DFT results

Within PBEsol, a neutral Mg vacancy (V<sub>Mg</sub>) in InGaMgO<sub>4</sub> (R3m) (28-atom cell, chemical potentials of the pure elements) is found to have a formation enthalpy of 9.2 eV. Within PBE, a neutral Ge antisite on the Si site (Ge<sub>Si</sub>) (4-fold site) in ordered Ge<sub>1.5</sub>Si<sub>1.5</sub>N<sub>4</sub> (R-3m) (28-atom cell, chemical potentials of the pure elements) is found to have a formation enthalpy of 2.0 eV. Neutral interstitial H (H<sub>i</sub>) in aluminum (27-atom cell, chemical potentials of the pure elements) was studied in PBE+D3(BJ) (remark: doubtful: it includes the strain energy of another functional's geometry), where its formation enthalpy equals 0.7 eV. Within SevenNet-l3i5 (machine-learned potential), a neutral Li vacancy (V<sub>Li</sub>) (site 3 of 3) in ordered LiCl<sub>0.8</sub>Br<sub>0.2</sub> (Immm) (30-atom cell, chemical potentials of the pure elements) is found to have a formation enthalpy of 3.7 eV. Within RPBE, a neutral Cu vacancy (V<sub>Cu</sub>) (site 1 of 2) in MgCu<sub>2</sub>SnTe<sub>4</sub> (I-4) (32-atom cell, chemical potentials of the pure elements) (remark: doubtful: it includes the strain energy of another functional's geometry) is found to have a formation enthalpy of 0.4 eV. Within PW91, a neutral Cd vacancy (V<sub>Cd</sub>) (site 2 of 2) in ordered CdTe<sub>0.75</sub>Se<sub>0.25</sub> (R3m) ((111) biaxial strain ε = -3%, 32-atom cell, relative to the pure elements) (remark: doubtful: it includes the strain energy of another functional's geometry) is found to have a formation enthalpy of 1.0 eV. A neutral Ge-on-Pt antisite in PtNiGeSi (P21/m) (32-atom cell, from the pure elements) was studied in r2SCAN+rVV10 (remark: doubtful: it includes the strain energy of another functional's geometry), where its formation enthalpy equals 2.8 eV. Within r2SCAN, a neutral Si antisite on the W site (Si<sub>W</sub>) (next to 2 Ge and 8 Si) in ordered WGe<sub>0.75</sub>Si<sub>1.25</sub> (Amm2) (24-atom cell, chemical potentials of the pure elements) is found to have a formation enthalpy of 4.8 eV. A neutral N vacancy (site 3 of 4) in TiNb7N8 (Pmm2) (32-atom cell, from the pure elements) was studied in r2SCAN, where its formation enthalpy equals 3.1 eV. A neutral Y-on-Sc antisite (site 1 of 2) in YGaSc4N6 (P2/m) (24-atom cell, from the pure elements) was studied in LDA (remark: doubtful: it includes the strain energy of another functional's geometry), where its formation enthalpy equals 0.3 eV. A neutral Hg antisite on the Cd site (Hg<sub>Cd</sub>) in ordered Cd<sub>0.5</sub>Hg<sub>0.5</sub>Te (P3m1) (36-atom cell, chemical potentials of the pure elements) was studied in r2SCAN+D4 (remark: doubtful: it includes the strain energy of another functional's geometry), where its formation enthalpy equals 0.7 eV. Within PBEsol, a neutral Ga antisite on the Al site (Ga<sub>Al</sub>) in In<sub>2</sub>GaAlP<sub>4</sub> (R3m) (32-atom cell, chemical potentials of the pure elements) is found to have a formation enthalpy of 0.4 eV. Within LDA, a neutral Ca vacancy (V<sub>Ca</sub>) in Ca<sub>6</sub>BiSiN<sub>2</sub> (Fm-3m) (40-atom cell, chemical potentials of the pure elements) is found to have a formation enthalpy of 4.1 eV. Neutral interstitial O (O<sub>i</sub>) in Ba<sub>2</sub>IrO<sub>4</sub> (I4/mmm) (35-atom cell, chemical potentials of the pure elements) was studied in r2SCAN, where its formation enthalpy equals 1.3 eV. A neutral Al vacancy (site 4 of 4) in In2Al4N5P (P3m1) (36-atom cell, from the pure elements) was studied in PET-OMat-S (machine-learned potential), where its formation enthalpy equals 2.0 eV. A neutral Sb antisite on the Ni site (Sb<sub>Ni</sub>) (site 1 of 2) in SbNiO<sub>3</sub> (R3) (40-atom cell, chemical potentials of the pure elements) was studied in r2SCAN, where its formation enthalpy equals 2.9 eV.